Formula  Symmetry  System  Theory  Surface energy per unit area [J/m^2]
trigonal CuPd2Pt3  P-3m1, trigonal  (10-10) surface, 4.7 Å film  r²SCAN  1.85
orthorhombic Ni2Co6Fe  Immm, orthorhombic  (001) surface, 10.5 Å film  GGA-PBEsol  2.85